Simulation summary

Ba2SrSc2O6 (space group I4/mmm) / DFT-r2SCAN / mean on site force constant (Ba): 102 N/m / mean on site force constant (Sr): 121 N/m / mean on site force constant (Sc): 300 N/m / mean on site force constant (O): 136 N/m